Within r2SCAN+rVV10 shifted to the HSE06 gap, SnTcBr6 in C2/m is found to have a long-wavelength limit of the optical refractive index n∞ of 2.86, a high-frequency dielectric constant of 8.20, a real refractive index (589 nm) of 1.96, a long-wavelength refractive-index anisotropy of 0.916, a refractive-index anisotropy at 589 nm of 1.695 and an optical absorption edge at 1 μm⁻¹ (direct transitions only) of 1.37 eV.

tetragonal Sc2Zn2In in P4/mbm, #127 was studied in r2SCAN meta-GGA, where its energy width ΔE of the hyperbolic window equals 0.00 eV and its average interband contribution to Im(ε) in the 800–2500 nm range equals 30.